r2SCAN-D4//PBE0-D3(BJ) run on the gas-phase reaction Zn(N(CH3)2)(C2H5) → ZnH(C2H5) + CH3NCH2 (remark: the same calculation in ωB97M-V missed its lab check on main-group barriers) finished: activation enthalpy at 298 K (one step) = 156.2 kJ/mol
RPBE at r2SCAN's lattice run on rutile SnO2, O self-interstitial, charge 0, C2 symmetry, local vibrational mode: the only one, mainly a stretch of O-O (remark: its lab check passed, but had no case like this) finished: harmonic wavenumber = 861 cm-1
r2SCAN+rVV10 run on 2H-WSe2 (P63/mmc), Sr on W's site (remark: this charge state isn't settled) finished: Bader charge of the Sr atom (defect charge 0) = 1.28 e, Bader charge of the Sr atom (defect charge -1) = 1.26 e, Bader charge of the Sr atom (defect charge -3) = 1.22 e
HSE06 run on B4 ZnO, Ga on the Zn site finished: distance from the Ga atom to its nearest neighbour, O (charge +1) = 1.87 Å, displacement of the Ga atom from the lattice site (charge +1) = 0.01 Å